compound; space group; system; functional; remark; isotropic ¹¹⁹Sn hyperfine coupling a [MHz]; axial ¹¹⁹Sn hyperfine coupling b (A∥ = a + 2b) [MHz]
gallium(III) arsenide; -; substitutional Sn on the Ga site complexed with a H interstitial, charge +1, spin 1/2, about C3v symmetry, nucleus: Sn with 4 As at 2.60 to 2.95 Å, part of the defect and with the most spin; HSE06 hybrid DFT; "this charge is never the stable one; the isotropic part lacks core polarization"; -4068; -290
rutile stannic oxide; -; substitutional Pd on the Sn site, charge +1, spin 1/2, about C2v symmetry, nucleus: Sn with 6 O at 2.06 to 2.13 Å, 4.84 Å from the atom with the most spin; HSE06 hybrid DFT; the isotropic part lacks core polarization; 5.37; 0.15
gallium(III) phosphide; -; substitutional Sn on the P site, charge 0, spin 1/2, about C1 symmetry, nucleus: Sn with 4 Ga at 2.52 to 2.66 Å, part of the defect and with the most spin; PBEsol on HSE06 geometries; the isotropic part lacks core polarization; 49.5; -246
alpha-quartz silicon dioxide; #154; substitutional Hf on the Si site complexed with substitutional Sn on the Si site, charge +1, spin 1/2, about C1 symmetry, nucleus: Sn with 4 O at 1.90 to 2.01 Å, part of the defect, 2.01 Å from the atom with the most spin; PBEsol on HSE06 geometries; the isotropic part lacks core polarization; 408; 9.53